Computed values

compound & space group & system & method & remark & result \\
\hline
V_N–H pair near the Si$_{3}$N$_{4}$/GaN heterointerface on the polar faces & - & 3.9 Å into the GaN from interface 1, the Ga face, (0001), of GaN against Si3N4 & hybrid DFT (HSE06) & one site in one model; the passivant doesn't stay bonded at the defect & net spin moment (charge state +2) 0.00 μB; intrinsic atomic orbital (IAO) charge of the H atom (charge state +2) -0.17 e \\
ZrAl3 & I4/mmm & D023 structure, in shear on (010) along [100], other stresses relaxed & DFT (r2SCAN) & - & strain normal to the plane (at 1.4% shear strain) 0.0 %; strain normal to the plane (at 3.5% shear strain) 0.2 %; strain normal to the plane (at 7% shear strain) 0.6 %; strain normal to the plane (at 10.5% shear strain) 1.3 %; strain normal to the plane (at 14% shear strain) 2.3 %; strain normal to the plane (at 17.5% shear strain) 3.6 % \\
Cu(111) (clean surface) & - & C atom (bonded to 2 H and 2 C; one of 2 alike) of intact adsorbed 3-hexyne, coverage 0.67 per nm² & PBEsol ΔSCF on r2SCAN+rVV10 geometries & its lab check passed, but had no case like this & core-level C 1s binding energy (from the Fermi level, calibrated to one measured line) 284.64 eV \\
the reaction Al(CH3CH(CH2)CH3)3* → Al(CH3CH(CH2)CH3)2* + CH3CH(CH2)CH3* on Al/Ni-terminated NiAl(110) precovered with 1.8 PF3 per nm² & - & 1.64 nm² cell & rev-vdW-DF2 & this method missed its lab check on clean surfaces' barriers; the saddle has no imaginary mode on a rigid slab; the clean surface's value is doubtful & energy of the transition state less that on the clean surface, both relative to the gas -0.08 eV \\
hydroxylated monoclinic ZrO2(-111), with 4.5 bridging OH per nm² & - & surface Zr atom (bonded to 6 O, and to O of the adsorbate; 1.6 Å below the adsorbate-free surface's top heavy atom) beside intact adsorbed CO2, coverage 0.75 per nm² & PBEsol ΔSCF on r2SCAN+rVV10 geometries & its lab check passed, but had no case like this; its calibration, in a metal, may not carry over; a bond of the surface opens; less sure for a transition metal in a compound & core-level Zr 3d5/2 binding energy (from the vacuum level of the adsorbate-free surface, calibrated to one measured line) 185.86 eV \\
orthorhombic Hf$_{0.5}$Zr$_{0.5}$O$_{2}$(100)/amorphous SiO$_{2}$ stack & - & Hf atom (bonded to 1 H at 1.96 Å and 6 O at 1.97 to 2.80 Å; bonded to the added H; 1.3 Å into the orthorhombic Hf0.5Zr0.5O2 from the interface) at an O vacancy with added 2 H (charge 0; 0.3 Å into the amorphous SiO2 from the interface) in a stack & hybrid DFT (HSE06) & one small model of the interface; the alloy is an ordered stand-in; atoms move off their sites & intrinsic-atomic-orbital (IAO) charge of Hf (ground state) 1.50 e \\
In-Zn-O in the amorphous phase (In:Zn at. ratio 5:1) & - & In atom (bonded to 4 O; 3.47 Å from the defect) at an O vacancy holding two H (charge 0; as two H on metals; the missing O was bonded to 3 In; nearest metals In at 1.8 Å, In at 2.2 Å, In at 2.3 Å, In at 3.1 Å and In at 3.3 Å) & DFT (r2SCAN) & not checked against measurements; a learned potential made the glass; includes a lasting rearrangement of the glass; with the core hole its sign may differ & initial-state In 1s binding-energy shift (relative to its element's mean in the defect-free film) -0.02 eV; initial-state In 1s binding-energy shift (relative to the same atom without the defect) 0.02 eV \\
gaseous Si(OMe)3(Me-amd) & - & name: (N,N'-dimethylacetamidinato)trimethoxysilane & ωB97M-V//ωB97X-D3(BJ) & the ion is at best metastable & root-mean-square radius of the extra electron's orbital in the relaxed anion 1.9 Å \\